First-principles data

| Crystal | Symmetry | System | Functional | Result |
|---|---|---|---|---|
| Cu3Co3NbTa | P-6m2 | +2.4% biaxial strain parallel to (11-20), zero out-of-plane strain | r²SCAN | mean NN distance 2.539 Å; shortest center-to-vertex distance in the Co coordination polyhedron 2.519 Å; longest center-to-vertex distance in the Co coordination polyhedron 2.743 Å |
| TlAlPt4P3I3 | P3m1 | -4.5% [0001] uniaxial strain, lateral dimensions fixed | GGA-PBEsol | mean NN distance 2.501 Å; shortest center-to-vertex distance in the Tl coordination polyhedron 2.840 Å; longest center-to-vertex distance in the Tl coordination polyhedron 2.914 Å |
| CuGaAlS4 | - | two-dimensional crystal | GGA-PBE | mean NN distance 2.292 Å; separation of the outermost nuclei along the surface normal 9.322 Å; lattice constant a 3.624 Å; ⟨d⟩ from the Cu site to its 3 NNs 2.204 Å |
| GaSc2Y3N6 | P3m1 | at the lattice parameters of Y3Sc2InN6 | GGA-PBEsol | mean NN distance 2.331 Å; ⟨d⟩ from the Ga site to its 6 NNs 2.262 Å |
| WHf2 | Fmmm | at the lattice parameters of Nb2W | GGA-PBEsol | mean NN distance 2.716 Å; ⟨d⟩ from the Hf site to its 14 NNs 3.001 Å |
| Al2SeS | P3m1 | on the lattice of Ga2SeS | PBE+D3(BJ) | mean NN distance 2.392 Å; ⟨d⟩ from the Al site to its 4 NNs 2.433 Å |
| VYMg2O6 | Cc | at the lattice parameters of Mg2InVO6 | GGA-PBE | mean NN distance 1.900 Å; ⟨d⟩ from the Y site to its 4 NNs 2.148 Å |
| ZrHfPbBaO6 | Pmmm | +3% biaxial strain parallel to (001), zero out-of-plane strain | GGA-PBEsol | mean NN distance 2.276 Å; shortest center-to-vertex distance in the Pb coordination polyhedron 2.935 Å; longest center-to-vertex distance in the Pb coordination polyhedron 3.023 Å |